Simulation summary

Cs3FCl2 (P-3m1, no. 164) by DFT (PBEsol) => energy of formation -2.21 eV per atom
Li3BiTe4 (Cmmm) by DFT (LDA) (remark: doubtful: it includes the strain energy of another functional's geometry) => energy of formation -0.54 eV per atom
W3MoS2Se6 (Pmm2, no. 25) by DFT (LDA) => energy of formation -0.73 eV per atom
Zn2InN (P63/mmc) by DFT (PBEsol) => energy of formation 0.21 eV per atom
PbSnSeTe (P21/m) by r²SCAN+rVV10+SOC => energy of formation -0.41 eV per atom
La2ScAg (P4mm, no. 99) by PET-OMat-S (machine-learned potential) => energy of formation -0.11 eV per atom
HfAg2In (F-43m) by PET-OMAD-S (machine-learned potential) => energy of formation -0.02 eV per atom
InGa3BBi5 (R3m, no. 160) by DFT (r2SCAN) => energy of formation 0.22 eV per atom
SrBi2In2O7 (R32, no. 155) by DFT (PBEsol) => energy of formation -1.53 eV per atom
ZrWS3Se (P3m1) by optB88-vdW => energy of formation -1.12 eV per atom
NiAg3 (Pmmm, no. 47) by DFT (LDA) => energy of formation 0.17 eV per atom
In2Al5Sb7 (R3m, no. 160) by r²SCAN+D4 => energy of formation -0.22 eV per atom